Calculated properties

Within rSCAN, YScSi$_2$O$_7$ (C2, No. 5) is found to have a CBM effective mass of 1.93 m0.
YScInN3 (P3m1) was studied in r²SCAN, where its CBM effective mass equals 0.49 m0.
Within GLLB-SC, ZnN$_4$H$_8$Br$_2$ (C2/m, No. 12) ((001) plane strained biaxially by +2%) is found to have a CBM effective mass of 0.70 m0.
Within PBEsol, cubic perovskite CsCdCl$_3$ is found to have a CBM effective mass of 0.24 m0.